Computed values

With HSE06, we obtain for the (010) face of Br1 H1 K2 O1 (P2₁/m) (slab thickness = 8.4 Å) a distance between the film's outermost nuclei of 7.723 Å and a shortest distance between two atoms of 0.958 Å. Calculations on the (010) face of H2 I1 Na3 (Immm) (slab thickness = 9.4 Å) with HSE06 yield a distance between the film's outermost nuclei of 7.404 Å and a shortest distance between two atoms of 2.212 Å. With HSE06, we obtain for the (001) face of Ca2 H1 N1 (Fd3̄m) (slab thickness = 12.5 Å) a distance between the film's outermost nuclei of 10.18 Å and a shortest distance between two atoms of 2.317 Å. Calculations on the (100) face of F3 H1 Mg1 Rb2 (Immm) (slab thickness = 4.0 Å) with HSE06 yield a distance between the film's outermost nuclei of 3.373 Å and a shortest distance between two atoms of 1.926 Å. Calculations on the (112̄0) face of Ca1 H1 P1 Zn1 (P6₃mc) (slab thickness = 7.9 Å) with HSE06 yield a distance between the film's outermost nuclei of 6.180 Å and a shortest distance between two atoms of 1.655 Å. With HSE06, we obtain for the (001) surface of LiAlH4 (I41/a) (13.0 Å film) a distance between the film's outermost nuclei of 12.08 Å and a shortest distance between two atoms of 1.628 Å. Calculations on the (100) face of CdC₄N₂H₄Cl₂ (C2/m) (slab thickness = 5.8 Å) with r2SCAN yield a distance between the film's outermost nuclei of 4.007 Å and a shortest distance between two atoms of 1.084 Å. With PBEsol, we obtain for the (010) face of Cl1 H1 Ni1 O1 (R3m) (slab thickness = 8.1 Å) a distance between the film's outermost nuclei of 7.157 Å and a shortest distance between two atoms of 0.980 Å.